DFT results

crystal, space group, system, functional, remark, result
diamond cubic elemental silicon, Fd-3m, "Se_{Si}–Se_{Si} pair, charge +1, spin 1/2, about D3d symmetry, nucleus: Si with 4 Si at 2.35 to 2.36 Å, 5.86 Å from the atom with the most spin, mean of 12 alike", hybrid DFT (HSE06), probably depends on the cell's size; sensitive to the k-mesh; the isotropic part lacks core polarization, isotropic ²⁹Si hyperfine coupling a -10.3 MHz; axial ²⁹Si hyperfine coupling b (A∥ = a + 2b) -0.36 MHz
W substitutionals on Si sites at the (113) TB in C54 TiSi2, -, "solute coverage 2.79 nm⁻², axes a < b < c", LAK + Landauer transport, the same calculation in r2SCAN missed its lab check on pure metals' clean boundaries; may not be converged, specific resistance added to the clean boundary's 0.040 fΩ m²; specific resistance 1.70 fΩ m²; mean electron reflection probability 50.7 %; Landauer conductance per area 0.2976 ×10¹⁵ S/m²